CoAsP2 (Imm2) by r2SCAN+rVV10 -> net magnetic moment μ 0.00 μB/atom
AlSiTc2 (P4mm) by r²SCAN -> net magnetic moment μ 0.00 μB/atom
FeLa2Sb4 (P-4m2) by r²SCAN -> net magnetic moment μ 0.00 μB/atom
paraelectric LiNbO3 by HSE -> net magnetic moment μ 0.00 μB/atom
CaCu3O12Sn4 (Im-3) by r²SCAN -> net magnetic moment μ 0.15 μB/atom
ThCr2Si2-type BaPd2As2 (I4/mmm) by GGA-PBE -> net magnetic moment μ 0.00 μB/atom
Fe2AuF3 (C2) by r2SCAN+U -> net magnetic moment μ 0.00 μB/atom
N3NbTa2 (P-6m2) by r²SCAN -> net magnetic moment μ 0.00 μB/atom
GdGe2Pd (Cmcm) by r²SCAN -> net magnetic moment μ 0.00 μB/atom
F6Na2Th (P-62m) by r²SCAN -> net magnetic moment μ 0.00 μB/atom
Ni2O4Zn (I41/amd) by GGA-PBE -> net magnetic moment μ 0.29 μB/atom
Bi2F4FeO2 (P21/c) by r2SCAN+U -> net magnetic moment μ 0.00 μB/atom
orthorhombic Ga2Se3 (Imm2) by r2SCAN+rVV10 -> net magnetic moment μ 0.00 μB/atom
BrCaCl (F-43m) by GGA-PBE -> net magnetic moment μ 0.00 μB/atom
Co2NiO9Sr4 (Imm2) by r²SCAN -> net magnetic moment μ 0.00 μB/atom
Ba2Na3Se8V2 (P-4) by r²SCAN -> net magnetic moment μ 0.00 μB/atom
LiBO2 (Pmc21) by r2SCAN+rVV10 -> net magnetic moment μ 0.00 μB/atom
Ti4VW4 (I4/mmm) by r²SCAN -> net magnetic moment μ 0.00 μB/atom
rutile F2Fe (P42/mnm) by r²SCAN -> net magnetic moment μ 0.00 μB/atom; vs measured: F2Fe (amorphous): saturation moment per atom = 1.3 μB (film, approximate; saturated at high field, below 21 K, magnetization)
Cr3O10V2 (C2/m) by r2SCAN+U -> net magnetic moment μ 0.53 μB/atom
AlBMgO4 (Pnma) by r²SCAN -> net magnetic moment μ 0.00 μB/atom
Ba2IrSi5 (Amm2) by r²SCAN -> net magnetic moment μ 0.00 μB/atom
SeOBrCl3 (P1) by optB86b-vdW -> net magnetic moment μ 0.00 μB/atom
FeLi4N2 (P-1) by r²SCAN -> net magnetic moment μ 0.00 μB/atom